First-principles data

DFT-r2SCAN predicts that Al on Si's site next to C on Si's site in alpha-quartz SiO2 (P3221) (in its lowest form at each charge) (remark: the supercell may bias an open shell's anisotropy; not checked against measurements) has a linear strain dependence of the formation energy under in-plane biaxial tension on (001), defect charge +1, Fermi level pinned at the valence band edge of -8 meV/%, a lowest slope of formation energy vs. tensile strain among defect orientations, uniaxial stress along [100], charge +1, Fermi level at the valence band maximum of -23 meV/% and a max ∂E_form/∂ε for [100] uniaxial stress, tension positive, maximum taken over orientations, charge state q = +1, εF = VBM of 35 meV/%.

DD-r2SCAN gives a pair made of Mg on the Al site and N on the O site (Mg_Al–N_O) in corundum (Al2O3) (ground-state structure at each charge state q) (remark: the supercell may bias an open shell's anisotropy; not checked against measurements) a biaxial strain coefficient of the formation energy, (001) plane, tensile strain positive, charge state q = 0 of -186 meV/%, a lowest slope of formation energy vs. tensile strain among defect orientations, uniaxial stress along [100], charge 0 of -82 meV/% and a maximum ∂E_form/∂ε over orientations, uniaxial tension along [100] with lateral relaxation, charge state 0 of -57 meV/%.

DFT-r2SCAN predicts that a pair made of Na on the Ca site and a missing F atom (Na_Ca–v_F) in α-CaF2 (ground-state structure at each charge state q) (remark: the supercell may bias an open shell's anisotropy; not checked against measurements) has a linear strain dependence of the formation energy under in-plane biaxial tension on (001), defect charge -1, Fermi level pinned at the valence band edge of -39 meV/%, a lowest slope of formation energy vs. tensile strain among defect orientations, uniaxial stress along [110], charge -1, Fermi level at the valence band maximum of -10 meV/% and a max ∂E_form/∂ε for [110] uniaxial stress, tension positive, maximum taken over orientations, charge state q = -1, εF = VBM of -10 meV/%.

DFT-r2SCAN predicts that C on O's site next to Ta on Hf's site in monoclinic HfO2 (P21/c) (in its lowest form at each charge) (remark: the supercell may bias an open shell's anisotropy; not checked against measurements) has a linear strain dependence of the formation energy under in-plane biaxial tension on (001), defect charge -2, Fermi level pinned at the valence band edge of -89 meV/% and a linear coefficient of E_f(ε) for uniaxial stress in the [100] direction, ε > 0 in tension, charge state -2, εF at the VBM of -123 meV/%.

DFT-HSE06 predicts that a pair made of Ga on the Zr site and N on the O site (Ga_Zr–N_O) in monoclinic ZrO2 (#14) (ground-state structure at each charge state q) (remark: the supercell may bias an open shell's anisotropy; not checked against measurements) has a linear strain dependence of the formation energy under in-plane biaxial tension on (001), defect charge +3, Fermi level pinned at the valence band edge of -56 meV/% and a linear coefficient of E_f(ε) for uniaxial stress in the [100] direction, ε > 0 in tension, charge state +3, εF at the VBM of -6 meV/%.

DFT-r2SCAN gives a pair made of Be on the Ga site and Ti on the Ga site (Be_Ga–Ti_Ga) in monoclinic Ga2O3 (ground-state structure at each charge state q) (remark: the supercell may bias an open shell's anisotropy; not checked against measurements) a linear strain dependence of the formation energy under in-plane biaxial tension on (001), defect charge +1, Fermi level pinned at the valence band edge of 110 meV/% and a linear coefficient of E_f(ε) for uniaxial stress in the [100] direction, ε > 0 in tension, charge state +1, εF at the VBM of 29 meV/%.

DFT-r2SCAN gives a pair made of F on the O site and Ti on the Hf site (F_O–Ti_Hf) in ordered Hf0.5Zr0.5O2 (#7) (chemically ordered alloy, most stable configuration at every charge state) (remark: the supercell may bias an open shell's anisotropy; not checked against measurements) a linear strain dependence of the formation energy under in-plane biaxial tension on (001), defect charge -1, Fermi level pinned at the valence band edge of -5 meV/% and a linear coefficient of E_f(ε) for uniaxial stress in the [100] direction, ε > 0 in tension, charge state -1, εF at the VBM of 24 meV/%.

DD-r2SCAN gives N on O's site next to N on O's site in cubic Sc2O3 (Ia-3) (in its lowest form at each charge) (remark: the supercell may bias an open shell's anisotropy; not checked against measurements) a minimum dE_f/dε over defect orientations for biaxial tensile strain in the (001) plane, q = +2, EF at the VBM of -150 meV/%, a maximum dE_f/dε over defect orientations for biaxial tensile strain in the (001) plane, q = +2, EF at the VBM of 25 meV/%, a lowest slope of formation energy vs. tensile strain among defect orientations, uniaxial stress along [110], charge +2, Fermi level at the valence band maximum of -58 meV/% and a max ∂E_form/∂ε for [110] uniaxial stress, tension positive, maximum taken over orientations, charge state q = +2, εF = VBM of 55 meV/%.

DFT-HSE06 predicts that vanadium (V, which isn't a vacancy) on Sn's site in rutile SnO2 (P42/mnm) (in its lowest form at each charge) (remark: the supercell may bias an open shell's anisotropy; not checked against measurements) has a biaxial strain coefficient of the formation energy, (001) plane, tensile strain positive, charge state q = 0 of 108 meV/% and a ∂E_form/∂ε for [100] uniaxial loading with free lateral relaxation, tensile strain positive, charge 0 of 23 meV/%.

DFT-HSE06 predicts that C on Si's site next to C on Si's site in β-Si3N4 (P63/m) (in its lowest form at each charge) (remark: the supercell may bias an open shell's anisotropy; not checked against measurements) has a linear strain dependence of the formation energy under in-plane biaxial tension on (001), defect charge +1, Fermi level pinned at the valence band edge of 192 meV/%, a lowest slope of formation energy vs. tensile strain among defect orientations, uniaxial stress along [100], charge +1, Fermi level at the valence band maximum of -51 meV/% and a max ∂E_form/∂ε for [100] uniaxial stress, tension positive, maximum taken over orientations, charge state q = +1, εF = VBM of 168 meV/%.

DD-r2SCAN gives B on Si's site next to N on O's site in Si2N2O (Cmc21) (in its lowest form at each charge) (remark: the supercell may bias an open shell's anisotropy; not checked against measurements) a linear strain dependence of the formation energy under in-plane biaxial tension on (001), defect charge +1, Fermi level pinned at the valence band edge of 8 meV/% and a linear coefficient of E_f(ε) for uniaxial stress in the [100] direction, ε > 0 in tension, charge state +1, εF at the VBM of 22 meV/%.

HSEsol predicts that a pair made of Mg on the Al site and H at an interstitial site (Mg_Al–H_i) in rhombohedral perovskite LaAlO3 (ground-state structure at each charge state q) (remark: rough, as the host's stress is far from linear; the supercell may bias an open shell's anisotropy; not checked against measurements) has a linear strain dependence of the formation energy under in-plane biaxial tension on (001), defect charge +1, Fermi level pinned at the valence band edge of -292 meV/%, a lowest slope of formation energy vs. tensile strain among defect orientations, uniaxial stress along [100], charge +1, Fermi level at the valence band maximum of -79 meV/% and a max ∂E_form/∂ε for [100] uniaxial stress, tension positive, maximum taken over orientations, charge state q = +1, εF = VBM of -9 meV/%.

DD-r2SCAN predicts that a pair made of a Si antisite on the Hf site and H at an interstitial site (Si_Hf–H_i) in hafnon (HfSiO4) (ground-state structure at each charge state q) (remark: the supercell may bias an open shell's anisotropy; not checked against measurements) has a linear strain dependence of the formation energy under in-plane biaxial tension on (001), defect charge +2, Fermi level pinned at the valence band edge of 262 meV/%, a lowest slope of formation energy vs. tensile strain among defect orientations, uniaxial stress along [100], charge +2, Fermi level at the valence band maximum of 50 meV/% and a max ∂E_form/∂ε for [100] uniaxial stress, tension positive, maximum taken over orientations, charge state q = +2, εF = VBM of 198 meV/%.